First-principles data

scalar-relativistic CCSD(T) gives a pair of neutral La and Pb atoms in vacuum (head-on impact, CM-frame energies, lowest electronic state obtained) (remark: not checked against measurements; lacks spin-orbit coupling, which matters here; less sure, as one determinant describes the pair poorly) a closest-approach distance at 3 eV of 2.166 Å and a closest-approach distance at 10 eV of 1.940 Å.